DFT results

Q: What does PBEsol give for α-MnS (Fm-3m)?
A: The spin moment of Mn is 3.01 μB.
When it is measured, the ordered moment is 5 μB (α, for Mn, 4.2 K).